- diamond (110) face with all other surface sites capped by H atoms, reaction SiH3* → SiH3(g) (desorption of a radical) at a surface C atom, next to an H-covered C atom, in-plane cell area 1.07 nm²: ωB97M-V//r2SCAN+rVV10 (remark: not checked against measurements) calculated desorption energy 3.14 eV
- otherwise clean GaP(110), reaction Ga(CH3)2* → GaCH3* + CH3(g) (desorption of a radical) at a surface P atom, 1.25 nm² cell: HSE06-D3(BJ)//r2SCAN+rVV10 (remark: not checked against measurements) calculated desorption energy 2.82 eV
- otherwise uncovered (110) surface of GaSb, reaction Ga(CH3)2* → GaCH3* + CH3(g) (desorption of a radical) at a surface Sb atom, 1.58 nm² supercell: rev-vdW-DF2//r2SCAN+rVV10 (remark: not checked against measurements; includes a rearrangement of the surface) calculated desorption energy 2.41 eV